Formula; Space group; Case; Functional; Remark; Result
α-cristobalite SiO2(101) with 4.9 Q³ silanols/nm²; -; "O atom (in C6H19GaHfN3O2; bonded to Ga and Hf) of the adsorbed product of the step Ga-O-H* + Hf(NMe2)4 → Ga-O-Hf(NMe2)3* + HNMe2 (earlier: GaMe3 binds at O-H and loses Me as CH4, then H2O replaces the grafted group's Me with OH, releasing CH4 (twice)), θ = 0.61 nm⁻²"; r2SCAN ΔSCF on r2SCAN+rVV10 geometries; "not checked against measurements; the product may have lower forms"; "core-level O 1s binding-energy shift (relative to O bonded to 2 H in gaseous H2O) -3.85 eV; initial-state part of the O 1s shift (relative to O bonded to 2 H in gaseous H2O) -0.30 eV; final-state (screening) part of the O 1s shift (relative to O bonded to 2 H in gaseous H2O) -3.55 eV"
InGaZnO4; P2/m; tin incorporated on the indium sublattice neighboring a zinc monovacancy (Sn_In–V_Zn), Ga and Zn ordered in rows, charge -1, on the In site with 6 O at 2.17 to 2.23 Å, atom: O with 2 Ga at 1.84 Å and 1 Zn at 2.12 Å, 2.1 Å from the defect; PBEsol ΔSCF on r2SCAN geometries; such values missed their lab check; "core-level O 1s binding-energy shift (relative to the same site in the perfect crystal) -1.08 eV; core-level O 1s binding-energy shift (relative to the mean over O's sites in the perfect crystal) -0.81 eV"
HfZrO4; Pc; hydrogen interstitial neighboring the oxygen self-interstitial (H_i–O_i), polar orthorhombic phase, Hf and Zr in alternate (001) planes, charge -1, on the O site with 2 Hf at 2.04 to 2.14 Å and 1 Zr at 2.17 Å, atom: O with 1 H at 0.98 Å, 1 Hf at 2.13 Å, 2 Zr at 2.24 to 2.34 Å and 5 O at 2.35 to 2.75 Å, part of the defect; HSE06 ΔSCF on r2SCAN geometries; such values missed their lab check; core-level O 1s binding-energy shift (relative to the mean over O's sites in the perfect crystal) 0.94 eV
amorphous indium zinc oxide with an atomic In:Zn ratio of 1:1; -; "O atom (neighbours Zn at 1.93 Å (which has 4 O), In at 2.08 Å (5 O), Zn at 2.12 Å (4 O), In at 2.24 Å (6 O); 2.93 Å from the defect) at an O vacancy (charge +2; the missing O was bonded to 1 In and 3 Zn; nearest metals Zn at 2.3 Å, Zn at 2.3 Å, Zn at 2.5 Å, In at 2.5 Å and Zn at 3.0 Å)"; HSE06 ΔSCF on r2SCAN geometries; "not checked against measurements; a learned potential made the glass; without the cell's charged background, about 0.2 eV higher per unit of positive charge"; core-level O 1s binding-energy shift (relative to its element's mean in the defect-free film) 0.17 eV
Al2O3 on the As-terminated GaAs(001) surface; -; "O atom (bonded to 3 Al at 1.79 to 1.92 Å; 3.9 Å into the amorphous Al2O3 from the interface) in a stack"; HSE06 ΔSCF; "atoms' shifts narrowly missed their lab check; one small model of the interface"; core-level O 1s binding-energy shift (relative to the mean line inside the amorphous Al2O3) -0.58 eV
amorphous In2O3; -; "O atom (neighbours In at 2.13 Å (which has 5 O), In at 2.15 Å (6 O), In at 2.51 Å (6 O), In at 2.54 Å (6 O); 1.97 Å from the defect) at an O vacancy (charge +2; the missing O was bonded to 4 In; nearest metals In at 2.0 Å, In at 2.4 Å, In at 2.5 Å, In at 2.7 Å and In at 3.2 Å)"; r2SCAN ΔSCF; "not checked against measurements; a learned potential made the glass; includes a lasting rearrangement of the glass; without the cell's charged background, about 0.2 eV higher per unit of positive charge"; core-level O 1s binding-energy shift (relative to its element's mean in the defect-free film) 0.43 eV
non-crystalline Al2O3 layer over a non-crystalline InGaZn4O7 underlayer; -; "O atom (bonded to 3 Al at 1.77 to 1.85 Å; 1.6 Å into the amorphous Al2O3 from the interface) in a stack"; HSE06 ΔSCF; "atoms' shifts narrowly missed their lab check; one small model of the interface; includes this model's interface dipole"; core-level O 1s binding-energy shift (relative to the mean line inside the amorphous InGaZn4O7) 0.18 eV
amorphous indium gallium oxide with an atomic In:Ga ratio of 1:1; -; "O atom (neighbours In at 2.02 Å (which has 6 O), In at 2.15 Å (7 O), In at 2.16 Å (5 O), In at 2.30 Å (4 O); 3.28 Å from the defect) at an O vacancy holding one H (charge -1; as H on metal; the missing O was bonded to 3 In and 1 Ga; nearest metals In at 2.0 Å, Ga at 2.1 Å, In at 2.2 Å, In at 2.4 Å and Ga at 3.2 Å)"; LAK ΔSCF on r2SCAN geometries; "not checked against measurements; a learned potential made the glass; it may ionize in a larger cell; metals trap two of the electrons, and in HSE06 such forms are almost never as stable as charge +1; without the cell's charged background, about 0.2 eV higher per unit of positive charge"; core-level O 1s binding-energy shift (relative to its element's mean in the defect-free film) -0.81 eV
a-Al2O3 on monolayer MoS2; -; "O atom (bonded to 3 Al at 1.76 to 1.84 Å; 1.9 Å into the amorphous Al2O3 from the interface) in a stack"; HSE06 ΔSCF on HSE06+D3(BJ) geometries; "atoms' shifts narrowly missed their lab check; one small model of the interface"; core-level O 1s binding-energy shift (relative to the mean line inside the amorphous Al2O3) 0.19 eV
amorphous indium zinc oxide with an atomic In:Zn ratio of 5:1; -; "O atom (of a hydroxyl; neighbours In at 2.20 Å (which has 6 O), In at 2.23 Å (6 O), In at 2.29 Å (6 O); H at 0.995 Å; 1.0 Å from the defect) at interstitial H (charge +1; as a hydroxyl; nearest metals In at 2.6 Å, In at 2.7 Å, In at 2.7 Å, In at 2.8 Å and In at 3.0 Å)"; r2SCAN ΔSCF; "a learned potential made the glass; without the cell's charged background, about 0.2 eV higher per unit of positive charge"; core-level O 1s binding-energy shift (relative to its element's mean in the defect-free film) 1.92 eV
bare NiAl(110); -; O atom (bonded to Mo, and to Al of the surface) of intact adsorbed MoOCl4, coverage 1.08 per nm²; RPBE ΔSCF on r2SCAN+rVV10 geometries; "not checked against measurements; may be in another magnetic state; at best metastable, as a reacted form is lower"; core-level O 1s binding-energy shift (relative to O bonded to Mo in gaseous MoOCl4, after adding the adsorbate-free surface's work function) -4.52 eV
amorphous In-Ga-Zn oxide (In:Ga:Zn = 4:2:3); -; "O atom (neighbours In at 2.05 Å (which has 5 O), In at 2.06 Å (5 O), In at 2.14 Å (5 O); 2.54 Å from the defect) at an O vacancy holding one H (charge -1; as H on metal; the missing O was bonded to 3 In and 1 Zn; nearest metals In at 1.9 Å, In at 2.2 Å, In at 2.2 Å, In at 2.4 Å and Zn at 2.9 Å)"; r2SCAN ΔSCF; "not checked against measurements; a learned potential made the glass; it may ionize in a larger cell; metals trap two of the electrons, and in HSE06 such forms are almost never as stable as charge +1; without the cell's charged background, about 0.2 eV higher per unit of positive charge"; core-level O 1s binding-energy shift (relative to its element's mean in the defect-free film) -1.69 eV
amorphous ZrO2 on amorphous Al2O3; -; "O atom (bonded to 1 Al at 1.84 Å and 3 Zr at 2.06 to 2.65 Å; 2.4 Å from the defect's centre; 0.6 Å into the amorphous ZrO2 from the interface) at an O vacancy (charge 0; 1.7 Å into the amorphous ZrO2 from the interface) in a stack"; HSE06 ΔSCF; "atoms' shifts narrowly missed their lab check; one small model of the interface"; core-level O 1s binding-energy shift (relative to the mean line inside the amorphous ZrO2 without the defect) 0.49 eV
amorphous indium gallium oxide with an atomic In:Ga ratio of 1:2; -; "O atom (neighbours Ga at 1.81 Å (which has 4 O), Ga at 1.89 Å (6 O), In at 2.03 Å (5 O); 2.52 Å from the defect) at an O vacancy (charge 0; the missing O was bonded to 2 In and 2 Ga; nearest metals Ga at 1.8 Å, In at 1.8 Å, Ga at 2.2 Å, In at 2.8 Å and Ga at 3.5 Å)"; LAK ΔSCF on r2SCAN geometries; "not checked against measurements; a learned potential made the glass; includes a lasting rearrangement of the glass"; core-level O 1s binding-energy shift (relative to its element's mean in the defect-free film) -0.22 eV
Ru(0001)–amorphous SiO2–Ru(0001) junction with O added at an areal density of 1.1 nm⁻²; -; "O atom (bonded to 2 Si at 1.62 to 1.67 Å with an angle of 127°; 2.6 Å from the defect's centre; 4.1 Å into the amorphous SiO2 from the electrode's outer plane) at an O vacancy (3.8 Å into the amorphous SiO2 from the electrode's outer plane) in a stack"; LAK ΔSCF on r2SCAN geometries; "atoms' shifts narrowly missed their lab check; one small model of the interface"; core-level O 1s binding-energy shift (relative to the same atom without the defect) -0.42 eV
HfO2 on (001) silicon; -; "O atom (bonded to 3 Hf at 2.06 to 2.15 Å; 3.7 Å from the defect's centre; 2.6 Å into the amorphous HfO2 from the interface) at an O vacancy (charge 0; 4.2 Å into the amorphous HfO2 from the interface) in a stack"; HSE06 ΔSCF; "atoms' shifts narrowly missed their lab check; one small model of the interface"; core-level O 1s binding-energy shift (relative to the same atom without the defect) -0.10 eV